Calculated properties

At the PBEsol level, orthorhombic CaGe₂Pt [Immm] (r2SCAN-relaxed structure, a < b < c) shows a mean Fermi velocity of 5.84 ×10⁵ m/s.

At the r²SCAN level, BaRh2B2 [I4/mmm] (r2SCAN structure) shows a mean Fermi velocity of 5.67 ×10⁵ m/s.

At the PBEsol level, trigonal PdTe₂ [P3̄m1] (r2SCAN lattice parameters and atomic positions) (remark: without dispersion, so weakly bound layers or chains may lie too far apart) shows a mean Fermi velocity of 8.04 ×10⁵ m/s.

According to HSE06, PtSbS [P213] (r2SCAN structure) has a mean Fermi velocity of 4.68 ×10⁵ m/s.

According to HSE06, orthorhombic B₄Co₂Mo [Immm] (r2SCAN-relaxed structure, a < b < c) has a mean Fermi velocity of 5.97 ×10⁵ m/s.

At the PBEsol level, rocksalt SbSn (r2SCAN lattice parameters and atomic positions) (remark: without dispersion, so weakly bound layers or chains may lie too far apart) shows a mean Fermi velocity of 14.2 ×10⁵ m/s.

At the LAK level, L12 Ir₃Zr (r2SCAN lattice parameters and atomic positions) shows a mean Fermi velocity of 6.71 ×10⁵ m/s.

According to PBEsol, monoclinic As₄Ba₃Cd₂ [C2/m] (r²SCAN geometry, b < c < a setting) (remark: without dispersion, so weakly bound layers or chains may lie too far apart; its Fermi surface is small, so slight doping could change this greatly; it has a gap, or nearly one, in some functional, so may be no metal) has a mean Fermi velocity of 3.66 ×10⁵ m/s.

At the HSE06 level, tetragonal AsLaNiO [P4/nmm] (r2SCAN lattice parameters and atomic positions) shows a mean Fermi velocity of 6.84 ×10⁵ m/s.

According to PBEsol, orthorhombic Ge₄La₃Pd₄ [Immm] (r2SCAN-relaxed structure, a < b < c) has a mean Fermi velocity of 4.05 ×10⁵ m/s.

At the r²SCAN level, Rh3Pb2S2 [R-3m] (r2SCAN structure) shows a mean Fermi velocity of 3.58 ×10⁵ m/s.

At the HSE06 level, Y5Pd2In4 [Pbam] (r2SCAN structure, axes c < a < b) shows a mean Fermi velocity of 4.61 ×10⁵ m/s.